Computed values

- Ni(iPr-amd)2 adsorbed on Al/Ni-terminated NiAl(110) precovered with 4.9 C2H5 per nm², 1.64 nm² cell, iPr-amd: N,N'-diisopropylacetamidinate: RPBE//rev-vdW-DF2 (remark: the same calculation in rev-vdW-DF2 missed its lab check on clean surfaces) adsorption energy (negative if bound) 0.66 eV
- Ti(NMe2)4 adsorbed on fluorinated bixbyite In2O3(111), with 3.4 bridging F per nm², molecularly adsorbed at 0.56 per nm²: ωB97M-V//r2SCAN+rVV10 (remark: not checked against measurements; a bond of the surface opens) adsorption energy (negative if bound) -2.78 eV
- adsorbed MoOCl4 on a bare monoclinic ZrO2 (-111) surface, molecularly adsorbed at 0.75 per nm²: rev-vdW-DF2//r2SCAN+rVV10 (remark: not checked against measurements; partly dissociated, with a bond stretched by over 18%) adsorption energy (negative if bound) -2.61 eV
- H2O2 on Cl-precovered Rh(111) (6.0 Cl/nm²), A = 1.01 nm²: RPBE//rev-vdW-DF2 (remark: the same calculation in rev-vdW-DF2 missed its lab check on clean surfaces; an adsorbed state may be short-lived) adsorption energy (negative if bound) -0.01 eV, change in adsorption energy from the clean surface (positive if weaker) 0.06 eV
- SiH4 adsorbed on the Si-terminated Mo3Si(110) surface pre-covered by 5.9 I nm⁻², A = 1.35 nm²: RPBE//rev-vdW-DF2 (remark: the same calculation in rev-vdW-DF2 missed its lab check on clean surfaces) adsorption energy (negative if bound) 0.08 eV
- SiH2I2 on Cl-terminated Si0.5Ge0.5(100)-(2×1), with one Cl per dimer atom, molecularly adsorbed at 0.82 per nm²: HSE06-D3//r2SCAN+rVV10 (remark: not checked against measurements; one random arrangement of the alloy; at best metastable, as a reacted form is lower in r2SCAN+rVV10) adsorption energy (negative if bound) -0.47 eV
- SiH2Cl2 adsorbed on Cu(100), with half a layer of Cl in fourfold hollows (c(2×2)), coverage 0.99 per nm², intact: r2SCAN+rVV10 (remark: not checked against measurements) adsorption energy (negative if bound) -0.32 eV
- Pt(MeCp)Me3 adsorbed on Si(111), with one CH3 on each top Si atom, coverage 0.87 per nm², intact: r2SCAN+rVV10 (remark: not checked against measurements) adsorption energy (negative if bound) -0.46 eV
- XeF2 adsorbed on fluorinated anatase TiO2(101), with 5.2 terminal F and 5.2 bridging F per nm², molecularly adsorbed at 0.86 per nm²: HSE06-D3//r2SCAN+rVV10 (remark: not checked against measurements) adsorption energy (negative if bound) -0.34 eV
- Ti(OiPr)4 adsorbed on bare GaN(10-10), coverage 0.55 per nm², intact: RPBE-D3//r2SCAN+rVV10 (remark: not checked against measurements) adsorption energy (negative if bound) -3.68 eV
- Ti(C6H6)2 adsorbed on the Si-terminated (111) face of C54-type TiSi2 after preadsorption of 8.8 Cl atoms per nm², A = 1.82 nm²: rev-vdW-DF2 (remark: this method missed its lab check on clean surfaces; the surface itself rearranges; an adsorbed state may be short-lived; the layer has a lower arrangement that the search missed; may include a further rebuilding of the surface) adsorption energy (negative if bound) -1.32 eV
- adsorbed SiH3CH3 on the silicon-terminated (111) surface of CoSi2 already bearing 6.3 CH2CHCH2 per square nanometer, A = 1.12 nm²: r2SCAN+rVV10//rev-vdW-DF2 (remark: the same calculation in rev-vdW-DF2 missed its lab check on clean surfaces; the surface itself rearranges; the search may have missed a lower arrangement of the layer) adsorption energy (negative if bound) -0.34 eV, change in adsorption energy from the clean surface (positive if weaker) -0.06 eV
- dicobalt hexacarbonyl tert-butylacetylene adsorbed on a free monolayer of WS2, molecularly adsorbed at 0.72 per nm²: ωB97M-V//r2SCAN+rVV10 (remark: not checked against measurements) adsorption energy (negative if bound) -0.94 eV
- SiH4 adsorbed on Ru/Si-terminated CsCl-type RuSi(110) precovered with 13.4 O per nm², 0.97 nm² cell: optB88-vdW//rev-vdW-DF2 (remark: the same calculation in rev-vdW-DF2 missed its lab check on clean surfaces; the surface itself rearranges; the layer rearranges into a lower form than its reference; it may split as it lands; may include a further rebuilding of the surface) adsorption energy (negative if bound) -0.31 eV
- IrCl(CO)3 adsorbed on Si-terminated IrSi(011) (axes b < a < c) precovered with 7.6 CH3 per nm², A = 1.57 nm²: RPBE//rev-vdW-DF2 (remark: the same calculation in rev-vdW-DF2 missed its lab check on clean surfaces; an adsorbed state may be short-lived) adsorption energy (negative if bound) 0.25 eV
- SiH3(NMe2) adsorbed on α-quartz SiO2(0001) with 9.7 F per nm², coverage 0.70 per nm², intact: HSE06-D3//r2SCAN+rVV10 (remark: not checked against measurements) adsorption energy (negative if bound) -0.33 eV
- O2 on PF3/Ru(0001) at a precoverage of 2.9 PF3/nm², A = 1.02 nm²: rev-vdW-DF2 (remark: this method missed its lab check on clean surfaces; an adsorbed state may be short-lived) adsorption energy (negative if bound) -2.24 eV
- HF adsorbed on Ir(100): RPBE//rev-vdW-DF2 (remark: the same calculation in rev-vdW-DF2 missed its lab check) adsorption energy (negative if bound) -0.04 eV
- CF2 on Pt(111) with one fcc-hollow O per four surface Pt atoms in a (2×2) arrangement, molecularly adsorbed at 0.94 per nm²: r2SCAN+rVV10 (remark: not checked against measurements; at best metastable, as a reacted form is lower in r2SCAN+rVV10; a bond of the surface opens) adsorption energy (negative if bound) -3.39 eV
- H2 adsorbed on Ni-terminated δ-Ni2Si(100) (axes b < a < c) precovered with 13.4 Si per nm², 1.05 nm² cell: RPBE//rev-vdW-DF2 (remark: the same calculation in rev-vdW-DF2 missed its lab check on clean surfaces) adsorption energy (negative if bound) 0.03 eV
- NH3 adsorbed on the AlCl-precovered (6.6 nm⁻²), Al/Co-terminated CoAl(110) surface, A = 0.91 nm²: rev-vdW-DF2 (remark: this method missed its lab check on clean surfaces) adsorption energy (negative if bound) -0.85 eV, change in adsorption energy from the clean surface (positive if weaker) 0.09 eV
- WOCl4 on Si-terminated tetragonal WSi2(112) with 4.8 CH3 nm⁻² preadsorbed, A = 1.24 nm²: rev-vdW-DF2 (remark: this method missed its lab check on clean surfaces; includes a transfer of charge that depends on the cell, and is probably overstated) adsorption energy (negative if bound) -0.77 eV
- Mo(N(CH3)2)4 adsorbed on Mo(321) precovered with 10.8 H per nm², 1.67 nm² cell: RPBE//rev-vdW-DF2 (remark: the same calculation in rev-vdW-DF2 missed its lab check on clean surfaces) adsorption energy (negative if bound) 0.42 eV
- CH4 on the clean SrO-terminated tetragonal SrTiO3(001) surface, molecularly adsorbed at 0.83 per nm²: ωB97M-V//r2SCAN+rVV10 (remark: the real surface's reconstruction is left out) adsorption energy (negative if bound) -0.24 eV